First-principles data

Crystal & Space group & System & Theory & Formation energy [eV/atom] & experiment \\
\hline
GaTaO2 & P21/m & - & r2SCAN meta-GGA & -2.15 & - \\
MnSc2HfSe6 & C2/m & - & r²SCAN+rVV10 & -1.61 & - \\
Ga8Si & Imma & - & r2SCAN meta-GGA & 0.04 & - \\
cubic CaTiO3 & Pm-3m & - & r²SCANh & -3.41 & CaTiO3 (Pnma): formation enthalpy -1660.6 kJ/mol (298 K) \\
Fe2O3 & Imma & - & HSE06 hybrid DFT & -1.74 & Fe2O3 (R-3c): formation enthalpy -823 kJ/mol (298 K) \\
Na6Co4O9Cl & Cm & - & r²SCAN+U & -1.42 & - \\
CuNiRu2O6 & R3 & - & r²SCAN+U & -1.10 & - \\
Ni2InSb3 & P1 & - & r²SCAN+rVV10 & -0.21 & - \\
ReSi18N30H11 & P1 & - & r2SCAN meta-GGA & -0.92 & - \\
CuInAlTe4 & P21/m & - & r²SCAN+rVV10 & -0.35 & - \\
Cs2Zn2Sb4Te9 & C2/m & - & HSEsol & -0.43 & - \\
PtGaSbS6 & P2/c & no spin & r²SCAN+rVV10 & -0.40 & - \\
HfMoMn4 & F-43m & - & DFT (PBEsol) & -0.10 & - \\
CaMo & P21/m & - & r2SCAN meta-GGA & 0.07 & - \\
Fe2ScSbS5 & C2/m & - & r²SCAN+rVV10 & -0.88 & - \\
AgClF & P41 & - & r2SCAN meta-GGA & -0.89 & - \\
Pd4Hg3Te2 & P-4m2 & - & r²SCAN+rVV10 & -0.15 & - \\
ScNiAg3Bi3 & Pmm2 & - & r²SCAN+rVV10 & -0.21 & - \\
CaZn11 & Pm-3m & - & r2SCAN meta-GGA & -0.17 & - \\
TiP2 & Pnma & - & r²SCAN+rVV10 & -0.92 & - \\
CuGaMoO5 & Pca21 & - & r²SCAN+rVV10 & -1.80 & - \\
Zr2IrPd5 & P4/mmm & - & r2SCAN meta-GGA & -0.80 & - \\
Sb2SiSe5 & P-1 & - & HSE06+D3 & -0.31 & - \\
NiIrCl5 & P-1 & - & r²SCAN+U+rVV10 & -0.71 & - \\